RPBE gives Ar solute at the Σ19 (116)/[1-10] symmetrical tilt grain boundary of bcc Mo (areal solute density 1/0.61 nm⁻²) (remark: only its sign in r2SCAN was checked against measurements) a solute-induced change in the work of separation per solute atom in the Rice-Wang model, lowest-energy site on either fracture surface (negative = embrittling) of -5.72 eV.
RPBE predicts that Ge-doped Σ3 (112)[1-10] symmetric tilt grain boundary of fcc Rh (areal solute density 1/0.71 nm⁻²) (remark: only its sign in r2SCAN was checked against measurements) has a Rice-Wang strengthening energy per solute atom (positive = strengthening, negative = embrittling), solute left at its as-cleaved site of -0.56 eV.
DFT (PBEsol) predicts that Si at the Σ5 (310)[001] symmetric tilt grain boundary in bcc Ta (one solute atom per 1.04 nm²) (remark: only its sign in r2SCAN was checked against measurements; the cut leaves faces that lie above the crystal's plain ones) has a Rice-Wang strengthening energy per solute atom (positive = strengthening, negative = embrittling), solute left at its as-cleaved site of -0.46 eV.
RPBE gives H at the symmetric Σ7 [-111] tilt grain boundary on the (321) plane in bcc W (areal solute density 1/0.94 nm⁻²) (remark: only its sign in r2SCAN was checked against measurements) a solute-induced change in the work of separation per solute atom in the Rice-Wang model, lowest-energy site on either fracture surface (negative = embrittling) of -0.95 eV.
RPBE predicts that interfacial W at coincident Ir(111)/w-AlN(000-1) (N-terminated) (one solute per 0.77 nm² of interface, lattice-matched at 4:3 surface cells with a 30° twist, mismatch strain of 1% and 1% taken up by AlN) (remark: the same calculation in r2SCAN missed its lab check; an idealized interface, with no sites tried inside the AlN; the fracture surfaces are metastable; includes a transfer of charge that parted faces wouldn't have) has a ΔW_sep per solute atom (Rice-Wang), solute on the AlN fracture surface, negative for embrittlement of -0.66 eV.
DFT (r2SCAN) gives Zn segregated at the Σ5 (310)[001] symmetric tilt grain boundary in fcc Ir (areal solute density 1/0.94 nm⁻²) (remark: only its sign was checked against measurements) a Rice-Wang strengthening energy per solute atom (positive = strengthening, negative = embrittling), solute left at its as-cleaved site of -0.42 eV and a Δ(2γ_int), solute left at its as-cleaved site of -0.07 J/m2.
DFT (r2SCAN) gives Mn substituting for Ti at the coincidence interface of C54 TiSi2(001) with Ta-terminated WC-type TaN(0001) (one solute atom per 1.38 nm², matched at 7:19 surface cells, rotated by 4.2°, TaN strained by -1.2% and -1.8%, with a the shortest axis and c the longest) (remark: this method missed its lab check; an idealized interface, with no sites tried inside the TaN; the host has moments that may be an artifact; the conductor would break within itself first) a ΔW_sep per solute atom (Rice-Wang), solute on the TiSi2 fracture surface, negative for embrittlement of -0.23 eV and a ΔW_sep/A, solute on the TiSi2 fracture surface of -0.03 J/m2.
RPBE gives interstitial B at the coincidence interface of C54 TiSi2(001) with Si-terminated 3C-SiC(111) (0.59 nm² per solute atom, 3:7 coincidence of surface unit cells, 10.7° in-plane rotation, strain in SiC of 1.6% and 1%, a-axis shortest and c-axis longest) (remark: the same calculation in r2SCAN missed its lab check; an idealized interface, with no sites tried inside the SiC; may depend strongly on the coverage; a lower, rearranged form isn't counted) a ΔW_sep per solute atom (Rice-Wang), solute on the TiSi2 fracture surface, negative for embrittlement of -0.57 eV.
RPBE gives Co substituting for Ni at the Σ5 (210)[001] symmetric tilt grain boundary in fluorite NiSi2 (one solute atom per 1.30 nm²) (remark: not checked against measurements; the cut leaves faces that lie above the crystal's plain ones) a solute-induced change in the work of separation per solute atom in the Rice-Wang model, lowest-energy site on either fracture surface (negative = embrittling) of 0.35 eV.
DFT (r2SCAN) gives indium at the coincidence interface joining Ru(0001) to β-Si3N4(0001) (one solute per 1.58 nm² of interface, lattice-matched at 25:3 surface cells with a 30° twist, mismatch strain of 2.6% and 2.6% taken up by Si3N4) (remark: this method missed its lab check; an idealized interface, with no sites tried inside the Si3N4; may not be fully relaxed; the fracture surfaces are metastable; includes a transfer of charge that parted faces wouldn't have) a ΔW_sep per solute atom (Rice-Wang), solute on the Si3N4 fracture surface, negative for embrittlement of 0.11 eV and a ΔW_sep/A, solute on the Si3N4 fracture surface of 0.01 J/m2.
DFT (r2SCAN) gives Mg impurity at the coincidence interface of (110)-oriented Mo and (0001)-oriented Ti (A = 1.05 nm² per solute, coincidence lattice of 15:14 surface meshes, azimuthal rotation 0.4°, Ti strained by 1.4% and -0.6%) (remark: this method missed its lab check; an idealized interface, with no sites tried inside the Ti; the partner has distorted; a lower, rearranged form isn't counted; the host has moments that may be an artifact) a Rice-Wang ΔW_sep per solute, solute retained on the cleaved Mo surface (< 0 embrittling) of -1.29 eV and a change in ideal work of separation per area, solute remaining on the Mo surface of -0.20 J/m2.
DFT (r2SCAN) gives N at the coincidence interface of Cu(111) with N-terminated wurtzite AlN(000-1) (one solute atom per 0.72 nm², matched at 13:9 surface cells, rotated by 13.9°, AlN strained by -2.2% and -2.2%) (remark: this method missed its lab check; an idealized interface, with no sites tried inside the AlN; the cell's two interfaces act on each other across the thin layer; the fracture surfaces are metastable; the conductor would break within itself first; includes a transfer of charge that parted faces wouldn't have) a ΔW_sep per solute atom (Rice-Wang), solute on the AlN fracture surface, negative for embrittlement of -1.36 eV and a ΔW_sep/A, solute on the AlN fracture surface of -0.30 J/m2.
DFT (PBEsol) gives the C54 TiSi2(001)/wurtzite AlN(000-1) (N-terminated) coincidence interface with Cl at a substitutional Si site (0.79 nm² per solute atom, 4:9 coincidence of surface unit cells, 0.1° in-plane rotation, strain in AlN of 2.5% and 1.9%, a-axis shortest and c-axis longest) (remark: the same calculation in r2SCAN missed its lab check; an idealized interface, with no sites tried inside the AlN; may depend strongly on the coverage; the conductor would break within itself first; the fracture surfaces are metastable; includes a transfer of charge that parted faces wouldn't have) a ΔW_sep per solute atom (Rice-Wang), solute on the AlN fracture surface, negative for embrittlement of -0.43 eV.
DFT (PBEsol) gives As on the Si site at the (111) twin boundary in MnP-type NiSi (areal solute density 1/1.14 nm⁻²) (remark: not checked against measurements; the cut leaves faces that lie above the crystal's plain ones) a Rice-Wang strengthening energy per solute atom (positive = strengthening, negative = embrittling), solute left at its as-cleaved site of -0.58 eV.
RPBE predicts that P on the W site at the coincidence interface between tetragonal WSi2(110) and Ta-terminated TaN(0001) in the WC structure (one solute per 0.71 nm² of interface, lattice-matched at 4:9 surface cells with a 0.2° twist, mismatch strain of 3.1% and 2.3% taken up by TaN) (remark: the same calculation in r2SCAN missed its lab check; an idealized interface, with no sites tried inside the TaN; the conductor would break within itself first) has a ΔW_sep per solute atom (Rice-Wang), solute on the TaN fracture surface, negative for embrittlement of -3.22 eV.
DFT (PBEsol) predicts that Ag substituting for Ir at the Σ5 (310)[001] symmetric tilt grain boundary in IrAl with the CsCl structure (areal solute density 1/0.85 nm⁻²) (remark: not checked against measurements) has a solute-induced change in the work of separation per solute atom in the Rice-Wang model, lowest-energy site on either fracture surface (negative = embrittling) of -0.89 eV.